Computed values

With optB88-vdW//rev-vdW-DF2, we obtain for the dissociation of MoCl₄* into MoCl₃* and Cl* on the Si-terminated (112) surface of tetragonal MoSi₂ precovered with 16.9 Si/nm² (1.24 nm² of surface per periodic cell) (remark: the same calculation in rev-vdW-DF2 missed its lab check on clean surfaces' barriers; the surface itself rearranges; the layer rearranges into a lower form than its reference; the layer has a lower arrangement that the search missed; counts from the reactant's rearranged layer; the barrier may be too low, as DFT didn't follow the whole path) an activation energy from the adsorbed reactant of 0.21 eV.

With HISS, we obtain for In substituting for Hf near the a-HfO₂/a-In₃GaZn₂O₈ interface (2.1 Å deep in the a-HfO₂ layer measured from interface 1, bonded to 8 O) (remark: one site in one model; shallow levels aren't counted) a stable defect charge at EF − EV = 0, with EV that of a-In₃GaZn₂O₈ of 1 e and an equilibrium defect charge in the n-type limit, EF = EC of amorphous In₃GaZn₂O₈ of -1 e.

With r²SCAN+rVV10, we obtain for the RuAl(110)/w-AlN(0001)/RuAl(110) heterostructure under short-circuit boundary conditions (8 cation planes thick, CsCl-type RuAl strained to fit the film, abrupt single-domain model, polarized from bottom to top, with one N moved from the film's outermost layer into the electrode at the top interface, one per 83 Å², neutral cell, planes counted from the interface that the polarization points away from) (remark: not checked against measurements; the electrode is strained by up to 6.2%; an electrode reconstructed) a cation–anion polar displacement along the film normal in cation plane 1 of 0.57 Å, a cation–anion polar displacement along the film normal in cation plane 2 of 0.58 Å, a cation–anion polar displacement along the film normal in cation plane 3 of 0.58 Å, a cation–anion polar displacement along the film normal in cation plane 4 of 0.58 Å, a cation–anion polar displacement along the film normal in cation plane 5 of 0.58 Å and a cation–anion polar displacement along the film normal in cation plane 6 of 0.58 Å.

Calculations on an As dangling bond backed by one each of As, Ga and In, with a NH₂ group added, near the interface of Al₂O₃ on As-terminated In₀.₅Ga₀.₅As(001) (1.3 Å inside In₀.₅Ga₀.₅As from interface 2, where its bottom As-terminated (001) surface meets Al₂O₃) with HSE (remark: one site in one model; the site was built around H, so may be tight; a lower structure may be missing; the passivant also bonds to other atoms; the defect moves or rebonds away from this site; its depth differs with its charge; not checked against measurements) yield a dissociation energy into the defect plus a free NH₂ radical (positive if bound), charge -1 conserved of 1.96 eV.